HSE06 run on Ti3TaMo8 (space group Immm) finished: DOS within ~0.4 eV of EF = 0.607 states/eV per atom
r2SCAN run on Ni5 Pd1 (space group #189), aluminum-for-nickel substitution (next to 9 Ni and 3 Pd), 1-in-30 replacement finished: DOS within ~0.4 eV of EF = 1.291 states/eV per atom, electron spin polarization in an energy window around EF = -75.74 %, net spin magnetization integrated over the cell = 21.26 μ_B, largest single-site spin moment (m_max) = 0.788 μ_B
optB88-vdW run on Al2 C5 Si2 Zr2 (space group #166) finished: DOS within ~0.4 eV of EF = 0.135 states/eV per atom
LDA run on C4 Ta2 Ti3 (space group #12) finished: DOS within ~0.4 eV of EF = 0.339 states/eV per atom
HSE06 run on ScCo2ZnGe2 (space group P-3m1) finished: DOS within ~0.4 eV of EF = 0.420 states/eV per atom
PBEsol run on La5 Ru2 Zn1 (space group #69), hafnium-for-lanthanum substitution (3-fold site), 1-in-20 replacement finished: DOS within ~0.4 eV of EF = 0.969 states/eV per atom
HSEsol run on Ir1 La8 Pt2 Ru1 (space group #10) finished: DOS within ~0.4 eV of EF = 0.674 states/eV per atom
LDA run on Fe2 Ge1 Si1 (space group #4) finished: DOS within ~0.4 eV of EF = 0.814 states/eV per atom, electron spin polarization in an energy window around EF = -47.99 %, largest single-site spin moment (m_max) = 1.193 μ_B
r2SCAN run on Ba2 O10 Ru3 (space group #12) finished: DOS within ~0.4 eV of EF = 0.572 states/eV per atom
PBEsol run on Ca1 Cd3 O4 (space group #123), antimony-for-cadmium substitution (site 2 of 2), 16.7% Sb doping finished: DOS within ~0.4 eV of EF = 0.119 states/eV per atom
HSE06 run on Ga1 Ir1 Mg1 Ni1 (space group #216), cobalt-for-nickel substitution, 1-in-8 replacement finished: DOS within ~0.4 eV of EF = 0.275 states/eV per atom
r2SCAN run on Ag1 Cr1 Pd14 (space group #123), nickel-for-palladium substitution (site 1 of 5), 1-in-28 replacement finished: DOS within ~0.4 eV of EF = 1.218 states/eV per atom, electron spin polarization in an energy window around EF = 19.72 %, largest single-site spin moment (m_max) = 3.428 μ_B
EV93 run on C7 Nb2 W5 (space group #187), boron-for-carbon substitution (site 2 of 4), 14.3% B doping finished: DOS within ~0.4 eV of EF = 0.425 states/eV per atom
r2SCAN run on L10 CoPt (space group #123), arsenic-for-platinum substitution, 1-in-16 replacement finished: DOS within ~0.4 eV of EF = 0.777 states/eV per atom, electron spin polarization in an energy window around EF = -65.08 %, net spin magnetization integrated over the cell = 38.37 μ_B, largest single-site spin moment (m_max) = 2.186 μ_B
OFR2 run on NiAs-type AlAs (space group #194) finished: DOS within ~0.4 eV of EF = 0.212 states/eV per atom
PBEsol run on Au1 Bi1 In1 (space group #156), neutral native gold interstitial, 36-atom host supercell finished: DOS within ~0.4 eV of EF = 0.383 states/eV per atom
r2SCAN run on Ag12 Mg1 Sn3 (space group #123) finished: DOS within ~0.4 eV of EF = 0.299 states/eV per atom
PBEsol run on Hf2 In1 V1 (space group #123), tin-for-vanadium substitution, 1-in-8 replacement finished: DOS within ~0.4 eV of EF = 0.968 states/eV per atom, electron spin polarization in an energy window around EF = -2.11 %, net spin magnetization integrated over the cell = 0.522 μ_B, largest single-site spin moment (m_max) = 0.410 μ_B
LDA run on Ni2 Pu2 Sn1 (space group #127), cobalt-for-nickel substitution, 25% Co doping (remark: not the ground state; doubtful) finished: DOS within ~0.4 eV of EF = 2.691 states/eV per atom, electron spin polarization in an energy window around EF = 77.11 %, net spin magnetization integrated over the cell = 19.2 μ_B, largest single-site spin moment (m_max) = 4.875 μ_B
LDA run on Ca1 In1 Zn1 (space group #157), silver-for-zinc substitution, 1-in-9 replacement finished: DOS within ~0.4 eV of EF = 0.607 states/eV per atom
MS0 run on Ca1 La2 Mg1 (space group #99), neutral oxygen interstitial, 32-atom host supercell finished: DOS within ~0.4 eV of EF = 1.096 states/eV per atom
HSE06 run on Cu6 Ni5 Rh1 (space group #10) finished: DOS within ~0.4 eV of EF = 0.273 states/eV per atom
PBEsol run on Cr3W4CN6 (space group P3m1) finished: DOS within ~0.4 eV of EF = 0.623 states/eV per atom
r2SCAN run on Hf2 S1 (space group #194), lanthanum-for-hafnium substitution, 1-in-16 replacement finished: DOS within ~0.4 eV of EF = 0.377 states/eV per atom
PBEsol run on Ag1 Mn1 S4 Ti1 (space group #74), platinum-for-silver substitution, 1-in-4 replacement finished: DOS within ~0.4 eV of EF = 0.534 states/eV per atom, net spin magnetization integrated over the cell = 0.038 μ_B, largest single-site spin moment (m_max) = 2.852 μ_B
r2SCAN+SOC run on K2Mo3As3 (space group P-6m2), V substituting for Mo (site 2 of 2), 1 in 12 finished: DOS within ~0.4 eV of EF = 0.461 states/eV per atom
r2SCAN+rVV10 run on Al6 Fe1 (space group #63), cobalt-for-aluminum substitution (site 3 of 3), 1-in-24 replacement finished: DOS within ~0.4 eV of EF = 0.339 states/eV per atom
LDA run on Sn2Ge5C (space group Pm), neutral Sn interstitial, 32-atom cell finished: DOS within ~0.4 eV of EF = 0.222 states/eV per atom
vdW-DF2 run on Ge4 Ir4 La1 Sr1 (space group #123) finished: DOS within ~0.4 eV of EF = 0.391 states/eV per atom
PBEsol run on Cu1 Ga3 Ir4 (space group #139), neutral copper-on-gallium antisite (8-fold site), 32-atom host supercell finished: DOS within ~0.4 eV of EF = 0.540 states/eV per atom
r2SCAN+D3(BJ)-ATM run on As1 Pd1 Ru1 (space group #216) finished: DOS within ~0.4 eV of EF = 0.471 states/eV per atom
TM run on LaYNi4Ga2 (space group P-6m2), neutral Ga interstitial, 32-atom cell finished: DOS within ~0.4 eV of EF = 0.689 states/eV per atom